sodium lanthanum titanate in R3, rhombohedral by a fit to the RPA's screening (on r2SCAN's bands) -> inverse screening length μ 1.42 Å⁻¹
Ge7Si in R3m by a fit to the RPA's screening (on r2SCAN's bands) -> inverse screening length μ 1.20 Å⁻¹